r2SCAN+U predicts that monoclinic Na2Fe(CO3)(PO4) (space group P2_1/m, monoclinic) has a number of 2p electrons per oxygen atom in filled states of 5.0 and a VBM-referenced center of mass of the occupied O 2p partial DOS of -3.21 eV.
r2SCAN meta-GGA gives Sc4Co2IrCu (space group R-3m) a number of 3d electrons per copper atom in filled states of 9.7 and an occupied Cu 3d band centre relative to E_F of -3.46 eV.
r2SCAN meta-GGA gives CoNi2 (space group Immm) a number of 3d electrons per cobalt atom in filled states of 7.7, an occupied Co 3d band centre relative to E_F of -3.03 eV, a number of 3d electrons per nickel atom in filled states of 8.8 and an occupied Ni 3d band centre relative to E_F of -2.36 eV.
r2SCAN meta-GGA gives monoclinic Li2EuGeSeS3 (space group Cm, monoclinic) a number of 4p electrons per selenium atom in filled states of 4.7, a VBM-referenced center of mass of the occupied Se 4p partial DOS of -3.66 eV, a number of 3p electrons per sulfur atom in filled states of 4.8 and a VBM-referenced center of mass of the occupied S 3p partial DOS of -4.02 eV.
r2SCAN meta-GGA predicts that triclinic Rb2SiP4O13 (space group P-1, triclinic) has a number of 4p electrons per rubidium atom in filled states of 6.0, a VBM-referenced center of mass of the occupied Rb 4p partial DOS of -7.82 eV, a number of 3p electrons per silicon atom in filled states of 1.0, a VBM-referenced center of mass of the occupied Si 3p partial DOS of -7.06 eV, a number of 3p electrons per phosphorus atom in filled states of 1.2 and a VBM-referenced center of mass of the occupied P 3p partial DOS of -5.72 eV.
r2SCAN meta-GGA predicts that C14 ZrFe2 (space group P63/mmc) has a number of 4d electrons per zirconium atom in filled states of 3.2, an occupied Zr 4d band centre relative to E_F of -2.28 eV, a number of 3d electrons per iron atom in filled states of 6.7 and an occupied Fe 3d band centre relative to E_F of -2.57 eV.
r2SCAN meta-GGA gives orthorhombic CaLaZnSi3 (space group Fmmm, orthorhombic) a number of 5d electrons per lanthanum atom in filled states of 2.5, an occupied La 5d band centre relative to E_F of -2.47 eV, a number of 4f electrons per lanthanum atom in filled states of 0.2, an occupied La 4f band centre relative to E_F of -2.07 eV, a number of 3d electrons per zinc atom in filled states of 9.9 and an occupied Zn 3d band centre relative to E_F of -8.18 eV.
r2SCAN meta-GGA predicts that orthorhombic Nd2NiB10 (space group Pbam, orthorhombic) has a number of 5d electrons per neodymium atom in filled states of 1.8, an occupied Nd 5d band centre relative to E_F of -4.12 eV, a number of 3d electrons per nickel atom in filled states of 8.6, an occupied Ni 3d band centre relative to E_F of -2.95 eV, a number of 2p electrons per boron atom in filled states of 2.5 and an occupied B 2p band centre relative to E_F of -4.97 eV.
r2SCAN+rVV10 gives tetragonal ordered Cd0.5Zn0.5SnSb2 (space group I-4, tetragonal) a number of 4d electrons per cadmium atom in filled states of 10, a VBM-referenced center of mass of the occupied Cd 4d partial DOS of -8.83 eV, a number of 3d electrons per zinc atom in filled states of 10, a VBM-referenced center of mass of the occupied Zn 3d partial DOS of -7.35 eV, a number of 5s electrons per tin atom in filled states of 1.4 and a VBM-referenced center of mass of the occupied Sn 5s partial DOS of -8.07 eV.
r2SCAN meta-GGA gives rhombohedral PbCd(CO3)2 (space group R-3, rhombohedral) a number of 6s electrons per lead atom in filled states of 2.0, a VBM-referenced center of mass of the occupied Pb 6s partial DOS of -5.29 eV, a number of 6p electrons per lead atom in filled states of 0.8, a VBM-referenced center of mass of the occupied Pb 6p partial DOS of -4.15 eV, a number of 4d electrons per cadmium atom in filled states of 10 and a VBM-referenced center of mass of the occupied Cd 4d partial DOS of -6.39 eV.
r2SCAN meta-GGA gives tetragonal V5SiC2 (space group I4/mcm, tetragonal) a number of 3d electrons per vanadium atom in filled states of 4.0, an occupied V 3d band centre relative to E_F of -2.49 eV, a number of 3p electrons per silicon atom in filled states of 3.1, an occupied Si 3p band centre relative to E_F of -3.85 eV, a number of 2p electrons per carbon atom in filled states of 3.3 and an occupied C 2p band centre relative to E_F of -4.71 eV.
r2SCAN meta-GGA gives Pb4MgTi2WO12 (space group I4/mmm) a number of 6s electrons per lead atom in filled states of 1.9, a VBM-referenced center of mass of the occupied Pb 6s partial DOS of -5.70 eV, a number of 6p electrons per lead atom in filled states of 0.8, a VBM-referenced center of mass of the occupied Pb 6p partial DOS of -3.43 eV, a number of 3d electrons per titanium atom in filled states of 2.0 and a VBM-referenced center of mass of the occupied Ti 3d partial DOS of -3.41 eV.
r2SCAN+rVV10 predicts that triclinic (NH4)2Zn(H2P2O7)2·2H2O (space group P-1, triclinic) has a number of 2p electrons per nitrogen atom in filled states of 4.2, a VBM-referenced center of mass of the occupied N 2p partial DOS of -6.66 eV, a number of 1s electrons per hydrogen atom in filled states of 0.4, a VBM-referenced center of mass of the occupied H 1s partial DOS of -6.93 eV, a number of 3d electrons per zinc atom in filled states of 10 and a VBM-referenced center of mass of the occupied Zn 3d partial DOS of -3.06 eV.
r2SCAN meta-GGA gives orthorhombic Sr3ZnO4 (space group Cmmm, orthorhombic) a number of 3d electrons per zinc atom in filled states of 10, a VBM-referenced center of mass of the occupied Zn 3d partial DOS of -5.14 eV, a number of 2p electrons per oxygen atom in filled states of 5.3 and a VBM-referenced center of mass of the occupied O 2p partial DOS of -1.12 eV.
r2SCAN meta-GGA predicts that Fr2NaCoH6 (space group P-3m1) has a number of 3d electrons per cobalt atom in filled states of 7.9, a VBM-referenced center of mass of the occupied Co 3d partial DOS of -0.61 eV, a number of 1s electrons per hydrogen atom in filled states of 1.4 and a VBM-referenced center of mass of the occupied H 1s partial DOS of -2.44 eV.
r2SCAN meta-GGA predicts that tetragonal Y3Ni2Cu (space group P4/mmm, tetragonal) has a number of 4d electrons per yttrium atom in filled states of 2.3, an occupied Y 4d band centre relative to E_F of -2.11 eV, a number of 3d electrons per nickel atom in filled states of 8.9, an occupied Ni 3d band centre relative to E_F of -1.84 eV, a number of 3d electrons per copper atom in filled states of 9.7 and an occupied Cu 3d band centre relative to E_F of -3.15 eV.
r2SCAN meta-GGA gives monoclinic InNb3O9 (space group P2_1, monoclinic) a number of 2p electrons per oxygen atom in filled states of 4.8 and a VBM-referenced center of mass of the occupied O 2p partial DOS of -2.00 eV.
r2SCAN meta-GGA gives monoclinic Ce2MgN2Se2 (space group C2/m, monoclinic) a number of 5d electrons per cerium atom in filled states of 1.8, a VBM-referenced center of mass of the occupied Ce 5d partial DOS of -2.75 eV, a number of 4f electrons per cerium atom in filled states of 1.0, a VBM-referenced center of mass of the occupied Ce 4f partial DOS of -1.34 eV, a number of 2p electrons per nitrogen atom in filled states of 3.9 and a VBM-referenced center of mass of the occupied N 2p partial DOS of -2.15 eV.
r2SCAN meta-GGA gives cubic Y7Sc (space group Fm-3m, cubic) a number of 4d electrons per yttrium atom in filled states of 2.1, an occupied Y 4d band centre relative to E_F of -0.99 eV, a number of 3d electrons per scandium atom in filled states of 1.6 and an occupied Sc 3d band centre relative to E_F of -0.78 eV.
r2SCAN+rVV10 gives monoclinic C10H10Cl2CoN2O2 (space group C2/c, monoclinic) a number of 2p electrons per carbon atom in filled states of 2.6, a VBM-referenced center of mass of the occupied C 2p partial DOS of -5.90 eV, a number of 2p electrons per oxygen atom in filled states of 4.8, a VBM-referenced center of mass of the occupied O 2p partial DOS of -4.55 eV, a number of 3p electrons per chlorine atom in filled states of 5.7 and a VBM-referenced center of mass of the occupied Cl 3p partial DOS of -2.84 eV.
r2SCAN+U gives tetragonal CrZrF6 (space group I4/mmm, tetragonal) a number of 3d electrons per chromium atom in filled states of 4.2, a VBM-referenced center of mass of the occupied Cr 3d partial DOS of -1.72 eV, a number of 4d electrons per zirconium atom in filled states of 1.5, a VBM-referenced center of mass of the occupied Zr 4d partial DOS of -7.33 eV, a number of 2p electrons per fluorine atom in filled states of 5.6 and a VBM-referenced center of mass of the occupied F 2p partial DOS of -6.38 eV.
r2SCAN+rVV10 predicts that monoclinic C7H8O5 (space group C2/c, monoclinic) has a number of 2p electrons per carbon atom in filled states of 2.5, a VBM-referenced center of mass of the occupied C 2p partial DOS of -5.27 eV, a number of 1s electrons per hydrogen atom in filled states of 0.7, a VBM-referenced center of mass of the occupied H 1s partial DOS of -5.02 eV, a number of 2p electrons per oxygen atom in filled states of 4.5 and a VBM-referenced center of mass of the occupied O 2p partial DOS of -3.67 eV.
r2SCAN meta-GGA gives rhombohedral Ba2AmSbO6 (space group R-3, rhombohedral) a number of 5s electrons per antimony atom in filled states of 0.7, a VBM-referenced center of mass of the occupied Sb 5s partial DOS of -9.47 eV, a number of 5p electrons per antimony atom in filled states of 1.1, a VBM-referenced center of mass of the occupied Sb 5p partial DOS of -6.29 eV, a number of 2p electrons per oxygen atom in filled states of 5.0 and a VBM-referenced center of mass of the occupied O 2p partial DOS of -4.00 eV.
r2SCAN meta-GGA gives tetragonal Mg4CrRh5 (space group P4/mmm, tetragonal) a number of 3d electrons per chromium atom in filled states of 4.8, an occupied Cr 3d band centre relative to E_F of -2.23 eV, a number of 4d electrons per rhodium atom in filled states of 8.7 and an occupied Rh 4d band centre relative to E_F of -2.09 eV.